First-principles data

| compound | system | theory | remark | standard Gibbs energy difference (products − reactants) at 25 °C [kJ/mol] |
|---|---|---|---|---|
| aqueous conversion of [Co(NO3)2(H2O)4]⁺ (octahedral, singlet, ligand bound by 2 O) to [Co(NO3)2(H2O)3]⁺ (pentagonal bipyramidal, quintet, ligand bound by 4 O) | balanced by liquid water; ligand, in any protonation state: nitrate | PBE0-D3(BJ)/SMD//B3LYP-D4 with no outer waters | not checked against measurements | -12.3 |